HSE06 predicts that La incorporated on the Hf site (La$_{\mathrm{Hf}}$) in O$_{0.6667}$Hf$_{0.1667}$Si$_{0.1667}$ glass (remark: this method missed its lab check; a learned potential made the glass) has a site-to-site standard deviation of the vertical transition level (0 → -1) relative to the valence band maximum of 0.44 eV.